{"compound": "α-cristobalite SiO₂(101) surface with 4.9 single silanol groups/nm²", "system": "reaction O-H* + ZrCp(NMe2)3 → O-Zr(NMe2)3* + CpH (first ligand exchange), lateral cell size 1.63 nm²", "method": "r2SCAN+rVV10", "remark": "this method missed its lab check on barriers; a barrierless path may exist; a higher saddle may lie on the way", "barrier height ΔE‡ referenced to the adsorbed reactant state [eV]": 0.83, "barrier height measured from the separated reactants [eV]": -0.28}